Simulation summary

* HfZrO4 (Pc), F on O's site next to Y on Hf's site, polar orthorhombic phase, Hf and Zr in alternate (001) planes, charge -2, on the O site with 2 Zr at 2.04 to 2.16 Å and 1 Hf at 2.13 Å: r2SCAN (remark: such values missed their lab check, which had only other elements) initial-state Zr 3d core-level shift ΔEB with respect to the perfect crystal for the atom at 2.7 Å from the defect centre -0.15 eV, initial-state Zr 3d core-level shift ΔEB with respect to the perfect crystal for the atom at 2.9 Å from the defect centre -1.00 eV, initial-state Zr 3d core-level shift ΔEB with respect to the perfect crystal for the atom at 4.3 Å from the defect centre -0.49 eV, initial-state Hf 4f core-level shift ΔEB with respect to the perfect crystal for the atom at 5.3 Å from the defect centre -0.66 eV, initial-state Zr 3d core-level shift ΔEB with respect to the perfect crystal for the atom at 5.7 Å from the defect centre -0.60 eV
* monoclinic zirconia, aluminum–chlorine complex (AlZr–ClO), q = 0, 3-fold coordinated O site, host O–Zr bond lengths 2.05–2.16 Å: r2SCAN (remark: such values missed their lab check, which had only other elements) initial-state Zr 3d core-level shift ΔEB with respect to the perfect crystal for the atom at 3.2 Å from the defect centre -0.04 eV, initial-state Zr 3d core-level shift ΔEB with respect to the perfect crystal for the atom at 3.3 Å from the defect centre -0.05 eV, initial-state Zr 3d core-level shift ΔEB with respect to the perfect crystal for the atom at 3.5 Å from the defect centre 0.10 eV